DFT results

rhombohedral NaCu(CO₃)₂ [R-3]; DFT-HSE06; calculated bandgap energy: 2.11 eV
orthorhombic Y₃Ni₄Si₄ [Immm]; DFT-r2SCAN; unscreened intraband plasma energy: 4.00 eV; minimum Drude plasma frequency over polarization directions: 3.40 eV; lowest plasmon energy ħω_pl: 16.08 eV; −ε1/ε2 at 633 nm: 0.21; percentage of solar radiation absorbed by an opaque slab: 43 %; visible light transmittance of a 10 nm film: 41 %
monoclinic CuMgF₅ [P2₁/c]; DFT-r2SCAN; largest local spin moment inside an integration sphere: 1.21 Bohr magnetons; energy of the lowest competing magnetic order relative to the lowest altermagnetic order: -4.2 meV per magnetic atom
triclinic C₁₆H₁₈Cl₂N₂O₁₀Pd [P-1]; r2SCAN+rVV10 shifted to the HSE06 gap; direct absorption edge (α = 1 μm⁻¹): 4.25 eV; calculated absorption onset energy minus bandgap: 0.44 eV; direct absorption edge (α = 10 μm⁻¹): 5.03 eV; α_dir(589 nm): 0.00 per μm; ideal solar cell efficiency for a 0.5 μm thick absorber with direct absorption only: 0.0 %